Compound; Space group; Case; Theory; Remark; Result
Li2NbO6Ta; R3, no. 146; +1.5% uniaxial strain along [1-100]; DFT-PBEsol; -; "harmonic average of the effective mass of holes over crystal directions 2.056 mₑ; strain energy 1.146 meV per atom; stress along the uniaxial loading direction (positive for tension) 2.722 GPa"
rutile HfO2; P42/mnm; -; DFT-PBE; -; harmonic average of the effective mass of holes over crystal directions 2.023 mₑ
LiGaSTe; R3m; -; revPBE+D3(BJ); -; harmonic average of the effective mass of holes over crystal directions 0.336 mₑ
Bi4S3Te3; -; sheet; DFT (LDA); doubtful; harmonic average of the effective mass of holes over crystal directions 0.736 mₑ
GeO8Si2Sn; C2, no. 5; -; DFT (LDA); -; harmonic average of the effective mass of holes over crystal directions 2.912 mₑ
cubic lead titanate; -; -; DFT-PBE; -; harmonic average of the effective mass of holes over crystal directions 0.441 mₑ
AlGa2N3; P3m1, no. 156; -; GLLB-SC; -; harmonic average of the effective mass of holes over crystal directions 0.520 mₑ
sodium tetrathiotantalate (Na3TaS4); I-43m, no. 217; -; DFT-r2SCAN; -; harmonic average of the effective mass of holes over crystal directions 0.865 mₑ
HfLi8O6; R-3, no. 148; +1% biaxial strain in the (0001) plane; DFT-PBEsol; -; "harmonic average of the effective mass of holes over crystal directions 1.207 mₑ; strain energy 1.143 meV per atom; mean in-plane stress σ∥ (positive = tensile) 2.017 GPa"
O6Pb2SnTi; Pmm2, no. 25; -; LAK; -; harmonic average of the effective mass of holes over crystal directions 0.627 mₑ
GaIn2P3; I-4m2, no. 119; -3% biaxial strain in the (110) plane, other dimensions held; DFT-PBEsol; -; "harmonic average of the effective mass of holes over crystal directions 0.175 mₑ; strain energy 23.14 meV per atom; mean in-plane stress σ∥ (positive = tensile) -5.523 GPa"
ZrSiO4; F-43m; -; DFT-r2SCAN; doubtful; harmonic average of the effective mass of holes over crystal directions 2.148 mₑ